DFT results

DFT (PBEsol) run on Al8N4As3P in No. 8 finished: cell volume per atom = 15 Å³ per atom
hybrid DFT (HSE06) run on CoPb2TeO6 in No. 12 finished: unit-cell parameter a = 9.731 Å, cell parameter along the b axis = 5.664 Å, length of lattice vector c = 5.771 Å
DD-r2SCANH run on Cs4Cl3Br in Cmmm finished: calculated maximum bandgap in the neighbourhood of the Fermi energy = 7.857 eV, calculated energy of the lowest unoccupied state relative to the highest occupied state = 7.857 eV
MACE-MPA-0 (machine-learned potential) run on La3MnGa3Ge2 in P-62m (remark: not the ground state) finished: cell volume per atom = 23 Å³ per atom
BEEF-vdW run on IrNiSr3O6 in No. 167 (remark: doubtful: the moment doesn't fit the electron count, so bands are partly filled on this k-mesh) finished: calculated maximum bandgap in the neighbourhood of the Fermi energy = 0.501 eV, calculated energy of the lowest unoccupied state relative to the highest occupied state = 0.000 eV
DFT (r2SCAN) run on CuPtTe4 in No. 10, silver dopant on a copper site (Ag(Cu)), 1 in 8 finished: unit-cell parameter a = 5.306 Å, cell parameter along the b axis = 4.006 Å, length of lattice vector c = 7.176 Å, avg. dopant–NN distance (6 neighbors) = 2.871 Å, relative change in mean atomic volume = 0.795 %
HSEsol run on Nb4Ba3KO12 in No. 123, neutral niobium self-interstitial (Nb(i)), 40-atom cell finished: mean density of states in a window of roughly ±0.4 eV centred on E_F = 0.220 states/eV per atom
DFT (r2SCAN) run on Co2Sc2Si in No. 15 finished: mean density of states in a window of roughly ±0.2 eV centred on E_F = 0.829 states/eV per atom
vdW-DF-cx run on Ta2MoO6 in P42/mnm (remark: doubtful: it includes the strain energy of another functional's geometry) finished: formation energy per atom = -2.6 eV per atom
HISS run on magnesium fluoride, slab cut parallel to the (110) plane, about 10 Å thick finished: EA = 2.0 eV
optB86b-vdW run on Ru3Ni in P-6m2, (11-20) surface, 8.0 Å film finished: mean density of states in a window of roughly ±0.2 eV centred on E_F = 1.448 states/eV per atom
DFT-LDA run on K3AuSe2 in R-3c, neutral K vacancy, 24-atom cell finished: net spin magnetic moment per cell = 0.953 Bohr magnetons, largest on-site spin moment = 0.130 Bohr magnetons
r2SCAN+rVV10 run on Ti3Hf2N4 in No. 164, zirconium dopant on a titanium site (Zr(Ti)) (3-fold site), 1 in 12 finished: substitution energy = 0.2 eV
DD-RSH-CAM run on InCd3ScO6 in No. 160, gold dopant on a cadmium site (Au(Cd)) (site 2 of 3), 1 in 12 finished: calculated energy of the lowest unoccupied state relative to the highest occupied state = 1.466 eV, net spin magnetic moment per cell = 1 Bohr magnetons, largest on-site spin moment = 0.369 Bohr magnetons
GFN1-xTB (tight binding) run on Ti2Se3 in No. 148, tin dopant on a titanium site (Sn(Ti)) (site 3 of 3), 25% Sn (remark: doubtful: the average over energy may be far from the value at the Fermi level itself, and can even change the other way) finished: mean density of states in a window of roughly ±0.4 eV centred on E_F = 2.034 states/eV per atom
DFT (r2SCAN) run on pyrite iridium oxide finished: mean density of states in a window of roughly ±0.4 eV centred on E_F = 0.613 states/eV per atom
DFT-LDA run on ordered Ba0.5Sr0.5Mg6Zn4 in No. 187 (remark: doubtful: it includes the strain energy of another functional's geometry) finished: formation energy per atom = -0.1 eV per atom
r2SCAN+rVV10 run on VMo2Se2Te4 in No. 156, antimony dopant on a selenium site (Sb(Se)) (site 1 of 2), 1 in 8 finished: unit-cell parameter a = 3.528 Å, length of lattice vector c = 20.79 Å, avg. dopant–NN distance (3 neighbors) = 2.716 Å, relative change in mean atomic volume = 0.860 %
DFT (r2SCAN) run on zincblende magnesium selenide in No. 216, rhodium dopant on a magnesium site (Rh(Mg)), 12.5% Rh finished: net spin magnetic moment per cell = 3 Bohr magnetons, largest on-site spin moment = 1.874 Bohr magnetons
DFT (PBEsol) run on Cu4Ni3(100) slab in No. 12, 10.8 Å film finished: surface energy per unit area = 2.4 J m-2
hybrid DFT (HSE06) run on ZrCoPt2, (100) film, about 8 Å thick ({110} on the underlying tetragonal axes), with Ir for the outermost Co finished: mean density of states in a window of roughly ±0.2 eV centred on E_F = 0.454 states/eV per atom, spin polarization around the Fermi energy = -28.80 %, largest on-site spin moment = 2.204 Bohr magnetons
DFT (r2SCAN) run on Co in Fm-3m, (111) surface, 14.0 Å film finished: mean density of states in a window of roughly ±0.2 eV centred on E_F = 0.688 states/eV per atom, spin polarization around the Fermi energy = -63.07 %, largest on-site spin moment = 1.961 Bohr magnetons
r2SCAN+D3(BJ) run on PdIn2 in Fm-3m finished: mean density of states in a window of roughly ±0.2 eV centred on E_F = 0.354 states/eV per atom, average v_F = 12.44 10⁵ m/s
DFT (r2SCAN) run on CuScOS(101) slab in No. 129, 16.5 Å film finished: calculated direct band gap = 1.784 eV